crystal & system & functional & remark & result \\
\hline
AlN (wurtzite), B content 4.17% and Lu content 4.17% of cation sites & stress-free, one quasi-random Al44B2Lu2N48 cell, uniform polarization reversal through the layered hexagonal structure & HSE06 on r2SCAN+rVV10 geometries & - & calculated band gap (at the transition state) 4.1 eV \\
HfO$_{2}$ + 6.25 at.% Tm (cation basis), orthorhombic Pbca, antipolar, with 1.56% of O sites empty to balance the dopant charge & stress-free, one quasi-random Hf30Tm2O63 cell & r2SCAN & not checked against measurements; 4f levels left out & calculated band gap (counting any defect levels) 4.4 eV \\
heterobilayer of SnSSe over ZrS$_{2}$, stacked AbC AcB, with atomic planes Se, Sn, S from the bottom up in the upper layer & sites lettered from the bottom, anions in capitals, strained to a common lattice & HSE06 on r2SCAN+rVV10 geometries & not checked against measurements & calculated band gap 1.5 eV \\
polar orthorhombic (Pca21) ZrO2 with Sc on 6.25% of the cation sites and Cl on 3.12% of the anion sites & stress-free, one quasi-random Zr30Sc2O62Cl2 cell & HSE06 on r2SCAN+rVV10 geometries & not checked against measurements & calculated band gap (counting any defect levels) 5.4 eV \\
non-polar orthorhombic (Pbcn) HfO2 with Al on 6.25% of the cation sites and Ta on 6.25% of the cation sites & clamped to the polar phase's (001) plane at -2% biaxial strain, in its own lowest orientation, one quasi-random Hf28Al2Ta2O64 cell & r2SCAN+rVV10 & not checked against measurements & calculated band gap (counting any defect levels) 4.6 eV \\
AlN (wurtzite), In content 8.33% and La content 8.33% of cation sites & stress-free, one quasi-random Al40In4La4N48 cell & HSE06 on r2SCAN+rVV10 geometries & this method missed its lab check & calculated band gap (counting any defect levels) 3.5 eV \\
GaN (wurtzite), Ca content 4.17% and Ge content 4.17% of cation sites & stress-free, one quasi-random Ga44Ca2Ge2N48 cell & HSE06 & this method missed its lab check & calculated band gap (counting any defect levels) 3.1 eV \\
wurtzite Zn0.67Mg0.33O with Ca on 8.33% of the cation sites & stress-free, one quasi-random Zn28Mg16Ca4O48 cell & HSE06 on r2SCAN+rVV10 geometries & this method missed its lab check & calculated band gap (counting any defect levels) 3.5 eV \\
P21/c monoclinic phase of ZrO$_{2}$ with Ga dopants at 12.5% of cation sites and charge-neutralizing O vacancies at 3.12% of sites & clamped to the polar phase's (111) plane at 0% biaxial strain, in its own lowest orientation, one quasi-random Zr28Ga4O62 cell & r2SCAN+rVV10 & not checked against measurements; the monoclinic phase is strongly distorted & calculated band gap (counting any defect levels) 4.1 eV \\
Ca-doped tetragonal (P42/nmc) Hf$_{0.25}$Zr$_{0.75}$O$_{2}$ with Ca on 6.25% of cation sites and compensating vacancies on 3.12% of O sites & stress-free, one quasi-random Zr23Hf7Ca2O62 cell & HSE06 & not checked against measurements; the tetragonal cell is distorted, and is tetragonal only on average & calculated band gap (counting any defect levels) 5.6 eV \\
ZnO (wurtzite), Na content 8.33% and In content 8.33% of cation sites & stress-free, one quasi-random Zn40Na4In4O48 cell & HSE06 on r2SCAN+rVV10 geometries & this method missed its lab check & calculated band gap (counting any defect levels) 2.0 eV \\
antipolar orthorhombic (Pbca) ZrO2 with Ho on 6.25% of the cation sites and compensating vacancies on 1.56% of the O sites & stress-free, one quasi-random Zr30Ho2O63 cell & LDA & not checked against measurements; 4f levels left out & calculated band gap (counting any defect levels) 3.4 eV \\